At the r2SCAN molecular dynamics level, the recoil ejection of HfF from the surface of fluorinated monoclinic HfO2(-111), with 18.3 F per nm² (kick 25° from the outward normal at a random open azimuth to the group HfF as a whole, which has 3 Hf-O and 4 Hf-F bonds to the surface and whose Hf lies 1.78 Å below the highest atom, 1.31 nm² cell at 0 K, one trajectory after a recoil of 13.0 eV, the departing fragment being the kicked atoms with any ligands that hung on them, less any that have broken away) (remark: may be off, as the trajectory didn't conserve energy well) shows a m_sph of the departing fragment at t = 18.22 fs of 0.00 μB, a m_sph of the departing fragment at t = 35.48 fs of 0.00 μB, a m_sph of the departing fragment at t = 53.48 fs of 0.00 μB, a m_sph of the departing fragment at t = 74.48 fs of 0.00 μB, a m_sph of the departing fragment at t = 101.36 fs of 0.00 μB and a m_sph of the departing fragment at t = 140.9 fs of 0.00 μB.